GaSbSnTe₄ in R3m, rhombohedral by r²SCAN (remark: doubtful: it includes the strain energy of another functional's geometry) => formation enthalpy -0.18 eV/atom